Cu2AlTi (P4/nmm, no. 129) (constrained to the TiNiCu2 lattice) was studied in PBEsol, where its N(E) within ~0.2 eV of E_F equals 0.528 states/eV per atom. Cu4TiAgPt4 (Pmmm, no. 47) (-4.5% (100) biaxial strain) was studied in PBEsol, where its N(E) within ~0.2 eV of E_F equals 0.412 states/eV per atom, its strain energy equals 44.93 meV atom⁻¹ and its average in-plane stress (tensile positive) equals -10.98 GPa. Mg3Ca (P63/mmc, no. 194) was studied in HSE06, where its N(E) within ~0.2 eV of E_F equals 0.458 states/eV per atom. TaLaAs2 (R-3m, no. 166) (constrained to the LaHfAs2 lattice) was studied in r2SCAN, where its N(E) within ~0.2 eV of E_F equals 0.425 states/eV per atom, its Fermi velocity averaged over the Fermi surface equals 3.951 10⁵ m/s, its Drude plasma energy ħω_p averaged over directions equals 2.899 eV, its basal-plane Drude plasma energy ħω_p equals 3.090 eV, its c-axis unscreened plasma energy equals 2.472 eV and its (ρλ)_avg over directions equals 25.10 10⁻¹⁶ Ω m². Within PBEsol, Pt3AlTa (Cmcm, no. 63) is found to have a N(E) within ~0.2 eV of E_F of 0.334 states/eV per atom. Within PBEsol, Au3W2Nb (P4/mmm, no. 123) (constrained to the NbW2Ir3 lattice) is found to have a N(E) within ~0.2 eV of E_F of 0.925 states/eV per atom, a Drude plasma energy ħω_p averaged over directions of 6.717 eV, a basal-plane Drude plasma energy ħω_p of 7.366 eV, a (ρλ)_avg over directions of 6.417 10⁻¹⁶ Ω m² and a basal-plane ρλ of 5.105 10⁻¹⁶ Ω m². Within r2SCAN, Zn3CuBa (I4mm, no. 107) (constrained to the BaPtZn3 lattice) is found to have a N(E) within ~0.2 eV of E_F of 0.586 states/eV per atom, a Drude plasma energy ħω_p averaged over directions of 4.759 eV, a basal-plane Drude plasma energy ħω_p of 5.107 eV, a c-axis unscreened plasma energy of 3.972 eV, a (ρλ)_avg over directions of 13.81 10⁻¹⁶ Ω m² and a basal-plane ρλ of 11.92 10⁻¹⁶ Ω m². Within PBEsol, Ti4SbN2S (P-6m2, no. 187) is found to have a N(E) within ~0.2 eV of E_F of 0.533 states/eV per atom, an arithmetic mean of the Voigt and Reuss shear moduli of 87.93 GPa, a modulus of elasticity (Hill average) of 226.0 GPa, a C11 of 265.0 GPa, a C12 of 124.9 GPa and a C13 of 128.4 GPa. Within r2SCAN+SOC, LuY3B4 (Cm, no. 8) (+1.6% equibiaxial strain in (001), other strain components zero) is found to have a N(E) within ~0.2 eV of E_F of 0.586 states/eV per atom. AlNbMn (P63/mmc, no. 194) was studied in HSE06 (remark: doubtful), where its N(E) within ~0.2 eV of E_F equals 0.490 states/eV per atom. Within HSE06, YNiGa2 (R-3m) is found to have a N(E) within ~0.2 eV of E_F of 0.389 states/eV per atom and a Fermi velocity averaged over the Fermi surface of 5.881 10⁵ m/s. Within optB88-vdW, Sn3CuO4 (Pmm2, no. 25) is found to have a N(E) within ~0.2 eV of E_F of 0.236 states/eV per atom.